Computed values

Task: estimate the r²SCAN result for Al3GaSbAs3 (R3m).
Answer: electron effective mass 0.15 m0

Q: What does GGA-PBEsol give for Al<sub>2</sub>B<sub>2</sub>GaN<sub>5</sub> (#44)?
A: The electron effective mass is 0.42 m0.

Task: estimate the MS0 result for Ag<sub>2</sub>Ba<sub>2</sub>InS<sub>2</sub>Se<sub>4</sub>Y (#12).
Answer: electron effective mass 0.26 m0

Q: What does GGA-PBEsol give for F<sub>3</sub>H<sub>5</sub>Lu<sub>8</sub>O<sub>8</sub> (#160)?
A: The electron effective mass is 1.87 m0.

Q: What does rev-vdW-DF2 give for a sheet of 2H-MoSSe (P63mc) (3 layers) (remark: doubtful: the gap is so narrow that the bands may be inverted)?
A: The electron effective mass is 0.54 m0.

Q: What does r2SCAN+D3(BJ) give for Ga<sub>2</sub>S<sub>5</sub> (#12)?
A: The electron effective mass is 0.35 m0.

Task: estimate the HSE06+D3(BJ) result for HgSe (mercuric selenide) (#62).
Answer: electron effective mass 0.27 m0
Experiment gives HgSe (zinc blende, F-43m) an electron mass of 0.03 m_e.

Task: estimate the LAK result for AlIn<sub>2</sub>NP<sub>2</sub> (#44).
Answer: electron effective mass 0.15 m0

Task: estimate the HSE result for AsCdInS (#160).
Answer: electron effective mass 0.08 m0

Task: estimate the r2SCAN+SOC result for Bi<sub>2</sub>Ca<sub>2</sub>SSr<sub>2</sub> (#139).
Answer: electron effective mass 0.25 m0

Task: estimate the r2SCAN+D3(BJ) result for AsSeCl (C2/m).
Answer: electron effective mass 0.57 m0

Task: estimate the HSE12 result for an isolated sheet of F<sub>6</sub>InRh (#12) (1 layer).
Answer: electron effective mass 1.08 m0

Task: estimate the SCAN result for Ba<sub>2</sub>S<sub>3</sub>Sr (#164).
Answer: electron effective mass 0.44 m0

Q: What does DFT-LDA give for wolframite-type gallium orthotantalate?
A: The electron effective mass is 0.91 m0.

Q: What does GGA-PBEsol give for Hg<sub>3</sub>Pb<sub>3</sub>S<sub>4</sub>SeTe (#8)?
A: The electron effective mass is 0.25 m0.

Q: What does r2SCAN+D3(BJ) give for BiSSbSe<sub>2</sub> (#10)?
A: The electron effective mass is 0.15 m0.

Task: estimate the GGA-PBEsol result for KNaS<sub>6</sub>Ta<sub>2</sub> (#8) (remark: doubtful: the gap is so narrow that the bands may be inverted).
Answer: electron effective mass 0.07 m0

Task: estimate the rev-vdW-DF2 result for an isolated sheet of I<sub>3</sub>NbTe (#13) (2 layers).
Answer: electron effective mass 0.80 m0

Q: What does HSE give for Nb₂Ir₂GaBi (I4̄2d) (remark: doubtful)?
A: The electron effective mass is 0.28 m0.

Task: estimate the HSE12s result for N<sub>3</sub>WY (#12).
Answer: electron effective mass 0.43 m0

Q: What does HSE03+SOC give for CsLiPbSe<sub>2</sub> (#12)?
A: The electron effective mass is 0.52 m0.

Task: estimate the r²SCAN result for HgMgTe<sub>4</sub>Zn<sub>2</sub> (#156).
Answer: electron effective mass 0.10 m0

Q: What does r²SCAN give for Ag2AlGaS4 (I-4)?
A: The electron effective mass is 0.22 m0.

Q: What does GGA-PBEsol give for Br<sub>4</sub>Cs<sub>3</sub>F<sub>4</sub>Rb (#38)?
A: The electron effective mass is 1.23 m0.

Task: estimate the GGA-PBEsol result for Ca2Hg2Zn3S7 (Cm).
Answer: electron effective mass 0.20 m0

Task: estimate the HISS result for RbKPtTe2 (Imm2) (remark: doubtful).
Answer: electron effective mass 0.40 m0

Task: estimate the SCAN+rVV10 result for CdO<sub>3</sub>Zn<sub>2</sub> (#36).
Answer: electron effective mass 0.12 m0

Q: What does PBEsol+SOC give for CaSe<sub>3</sub>Sn<sub>2</sub> (#12) (remark: doubtful)?
A: The electron effective mass is 0.17 m0.

Q: What does WC give for Rb3AuI2 (I4/mmm)?
A: The electron effective mass is 0.54 m0.

Task: estimate the HISS result for a sheet of Mo3S2Se4 (Cm) (1 layer).
Answer: electron effective mass 0.40 m0

Q: What does GGA-PBEsol give for CdHg<sub>2</sub>Te<sub>4</sub>Zn (#8) (remark: doubtful: the gap is so narrow that the bands may be inverted)?
A: The electron effective mass is 0.03 m0.

Task: estimate the optPBE-vdW result for Cd<sub>4</sub>Se<sub>2</sub>Te<sub>3</sub>Zn (#160) (remark: doubtful: the gap is so narrow that the bands may be inverted).
Answer: electron effective mass 0.04 m0